Computed values

Formula	Space group	System	Theory	Remark	Magnetic moment [μB/atom]
RhNi3(100) surface	I4/mmm	film thickness 7.1 Å	optB86b-vdW	-	0.72
CoGaGe(100) surface	P4/nmm	film thickness 9.8 Å	BEEF-vdW	-	0.00
Ba2CaRuSe6	C2/m	-	GGA-PBEsol	-	0.01
Ru2Ni3Cu2(11-20) surface	R-3m	film thickness 5.2 Å	GGA-PBEsol	-	0.27
HfZr2Cr2N5(100) surface	C2/m	film thickness 10.4 Å	HSE	-	0.61
Fe5Pt4Ni	Pmmm	-	optPBE-vdW	-	1.59
CrPd3Au	C2/c	-	GGA-PBEsol	not the ground state	0.67
Sr2FeAuO6(11-20) surface	R-3	film thickness 8.4 Å	GGA-PBEsol	not the ground state	0.30
Ba2FeNbO6 (barium iron niobate)	Fm-3m	-	SCAN0	not the ground state	0.50
PtNi2	-	thin film exposing the (010) face, approximately 11 Å thick	PBEsol+SOC	-	0.57
Fe4CoNiSn6	Immm	-	r²SCAN	-	0.96
CoPt3Ni2(010) surface	Cmmm	film thickness 11.4 Å	GGA-PBEsol	-	0.75
NpO2F2 (neptunyl fluoride)	R-3m	-	rVV10	-	0.20
Re6Fe6Al3Ga	Fmm2	-	optPBE-vdW	-	0.67
RbFeMo2O8 (rubidium iron molybdate)	P-3	-	PBEsol+SOC	not the ground state	0.42
BaCoTe2O8(100) surface	C2/m	film thickness 8.5 Å	PBEsol+U	-	0.25
YTiF6	Fm-3m	-	r²SCAN	-	0.12
Co3Pd2Ni3	R3m	-	r²SCAN	-	1.09
HoPdBi	F-43m	-	r²SCAN	-	1.23
Mn3Ga2Al2(100) surface	C2/m	film thickness 12.1 Å	LDA	-	1.17
PuOI	P4/nmm	-	sX-LDA	-	1.67
Ti2Co3Ga	P-3m1	-	r2SCAN+rVV10	-	0.33
VCo3(0001) surface	R-3m	film thickness 8.0 Å	r²SCAN	doubtful	0.58
hexagonal gadolinium oxide	-	-	LDA	-	2.80
CuZn2P2O8(001) surface	P-1	film thickness 12.3 Å	GGA-PBEsol	-	0.08
TbZn3	Pnma	-	GGA-PBEsol	-	1.54
LuFeNO(110) surface	P4/mmm	film thickness 4.6 Å	r²SCAN	-	1.00
Fe4Pd4Ni5	I4/m	(100) surface, 4.7 Å film	GGA-PBEsol	-	1.33
InCrS3	Cmc2_1	-	LDA	-	0.60
CoPt4Zn	P4/mmm	(110) surface, 5.8 Å film	PBEsol+SOC	-	0.46
BaSr2FeO5(010) surface	Immm	film thickness 11.7 Å	GGA-PBEsol	-	0.44
GdYPd6In	P3m1	-	LDA+U	-	0.79